Calculated properties

Compound & Space group & Case & Functional & Remark & net magnetic moment μ [μ_B/atom] \\
\hline
orthorhombic Mn-Fe compound MnFe & Cmmm & -2.4% biaxial strain parallel to (010) & GGA-PBEsol & doubtful & 0.01 \\
monoclinic AgCrP₂S₆ & P2/c & uniaxially strained by +2.4% along [001] & MS0 & not the ground state & 0.30 \\